Calculated properties

HSE06 gives Mo at a substitutional site in diamond cubic Si (charge -1, spin 1/2, about D2d symmetry, nucleus: Si with 4 Si at 2.35 to 2.36 Å, 3.87 Å from the atom with the most spin, mean of 4 alike) a ∫(ρ↑ − ρ↓) dV over the atom's Voronoi cell of 0.014 electrons, a s-orbital spin population in the atom's PAW sphere of 0.004 electrons and a p contribution to the site's PAW-sphere spin magnetisation of 0.006 electrons.
PBEsol ΔSCF on HSE06 geometries gives a Si atom (bonded to 3 Si at 2.35 to 2.41 Å; 2.1 Å from the defect's centre; 3.0 Å into the Si from the interface) at a Si vacancy (charge -1; spin moment 1 μB; 4.8 Å into the Si from the interface) in a stack of SiO2 on Si(110) (remark: atoms' shifts narrowly missed their lab check; one small model of the interface; the frozen core made Si's shifts 12% too large in test molecules) an initial-state contribution to the Si 2p core-level shift relative to the same atom without the defect of -0.47 eV and a screening part of the defect-induced Si 2p core-level shift (same atom, with vs. without the defect) of -0.40 eV.
PBE0-D3(BJ)/SMD//B3LYP-D4 predicts that the aqueous oxidation of the Si-Si bond of SiHF-Si on an edge of a ten-atom cage cut from silicon and capped with H, as on a (100) face (a cluster model of silicon) by peracetic acid (3 additional explicit water molecules, 1 M etchant, stepwise oxidation) (remark: this method missed its lab check; in ωB97M-V/SMD it lies below a neighboring minimum, so is no barrier from that side) has a relative Gibbs energy of TS1 (Si-O bond forming and H transfer, 25 °C, separated reactants taken as zero) of 35.7 kJ mol⁻¹.
scalar-relativistic ωB97M-V gives an isolated Ne⁰–Cd⁰ atom pair (energies in the center-of-mass system, collision at zero impact parameter, lowest state found) (remark: not checked against measurements) a r_min(E = 1000 eV) of 0.4925 Å and a r_min(E = 3000 eV) of 0.3232 Å.